DFT results

formula & symmetry & functional & formation energy per atom [eV per atom] \\
\hline
cubic Rh3Ta3Sb4 & I-43d & r2SCAN & -0.2 \\